Calculated properties

Neutral fluorine at an interstitial site (F<sub>i</sub>) in HfLi<sub>2</sub>Br<sub>6</sub> (P-31m) (simulation box of 27 atoms) was studied in r²SCAN+D3(BJ), where its net spin moment of the cell equals 1 μB and its largest spin moment on one atom equals 0.428 μB.
Within optPBE-vdW, the (110) surface of MnCo4Al5 (P4/mmm) (6.0 Å film) (remark: doubtful: it includes the strain energy of another functional's geometry) is found to have a surface energy of 2.14 J/m².
AgCs<sub>2</sub>F<sub>5</sub> (P4/mmm) was studied in r2SCAN meta-GGA, where its lattice constant a equals 6.130 Å and its lattice constant c equals 4.756 Å.
Within HSE06 hybrid DFT, RuRh2Ga3 (P-3m1) is found to have a theoretical band gap of 0.00 eV.
Within HSE06 hybrid DFT, a (11-20)-oriented surface of Hg<sub>3</sub>CdSe<sub>2</sub>Te<sub>2</sub> (R3m) (film thickness 6.7 Å) is found to have a theoretical band gap of 1.55 eV.
A (110)-oriented surface of SnInZn (F-43m) (film thickness 13.9 Å) was studied in r²SCAN+rVV10, where its surface energy equals 0.62 J/m².
Cr<sub>3</sub>W<sub>2</sub>V (P4/mmm) was studied in DFT (PBEsol) (remark: without LO-TO splitting), where its highest zone-center phonon frequency equals 349 cm⁻¹.
A (100)-oriented surface of MgCaSi<sub>2</sub>P<sub>4</sub> (I-4) (film thickness 6.3 Å) was studied in r2SCAN meta-GGA, where its ionization potential equals 5.61 eV.
Within HISS, Ga<sub>4</sub>YLaCa<sub>2</sub>Si<sub>4</sub> (C2/m) is found to have a volume of 21.5 Å³ per atom.
Ag substituting for Pd (site 1 of 4) in Pt3Pd7 (P-1) (1 in 21) was studied in r²SCAN+SOC (remark: doubtful: it includes the strain energy of another functional's geometry), where its substitution energy equals 0.06 eV.
Within DFT-LDA, BaSr2CaO4 (P4/mmm) is found to have a hole mass (harmonic mean over directions) of 0.760 m_e, a shear modulus (Hill average) of 58.31 GPa, a Young's modulus (Hill average) of 146.7 GPa, a Poisson's ratio (Hill average) of 0.258, a longitudinal speed of sound in a polycrystal of 5.896 km/s and a transverse speed of sound in a polycrystal of 3.369 km/s.
Copper at the zinc position (Cu<sub>Zn</sub>) in ZnGeO<sub>3</sub> (Pnma) (site fraction 1/8) was studied in r²SCAN+rVV10, where its net spin moment of the cell equals 1 μB and its largest spin moment on one atom equals 0.685 μB.